Calculated properties

Formula & Symmetry & Case & Theory & Result \\
\hline
Sc₂InYN₄ & R3̄m, no. 166 & - & r2SCAN meta-GGA & volume per atom 12.6 Å³/atom \\
Al4C2SSe & I-4 & +1.8% shear strain between [100] and [001] & TM & strain-induced change in total energy 1.486 meV atom⁻¹; shear stress τ 1.690 GPa \\
TiPtNiZn & I-4m2 & -0.75% uniaxial strain along [100] & HSE06 hybrid DFT & volume per atom 13.5 Å³/atom \\
Ba2MgH6 & P-3m1 & on the lattice of Sr2MgH6 & DFT (PBEsol) & calculated band gap 2.57 eV \\